## trirutile-type MgBi2O6, -0.5% isotropic strain within the (001) plane
PET-OMat-S (machine-learned potential) results
energy relative to the unstrained cell: 0.381 meV/atom
mean in-plane stress, positive in tension: -0.922 GPa

## Cd5 Hg1 Se4 Te2 (space group P3m1), under uniaxial strain of +1.5% in the [11-20] direction
rev-vdW-DF2 results
energy relative to the unstrained cell: 0.597 meV/atom
uniaxial stress, positive in tension: 0.440 GPa